DFT results

Formula  Symmetry  Method  Remark  Result  lab value
Pb3O4  Pbam  DFT-r2SCAN  -  ε∞ 5.91; ionic dielectric constant 17.0; refractive index n 2.43; birefringence 0.189; R (below Eg) 0.174; optical polarizability 17.7 Å³ per formula unit  Pb3O4 (phase not stated): refractive index 2.42 (powder, at 589 nm, pigment); Pb3O4 (tetragonal, P42/mbc): size of the birefringence 0.01 (at 589 nm)
K₃NaFeCl₆  C2/c, no. 15  r2SCAN+U+rVV10  without LO-TO splitting  highest-frequency Γ mode without LO–TO splitting 245 cm^-1  -
Zr₂Pt₂InSb  I4̄2d, no. 122  DFT-HSE06  -  ε∞ 15.3; refractive index n 3.91; birefringence 0.003; R (below Eg) 0.351; optical polarizability 25.6 Å³ per formula unit  -
La₂SnO₅  Pnma, no. 62  DFT-r2SCAN  -  E_above_hull 54 meV/atom; atomisation energy per atom 6.20 eV/atom; ρ_calc 6.39 g cm⁻³; energy of formation including the spin-orbit interaction -3.029 eV/atom  -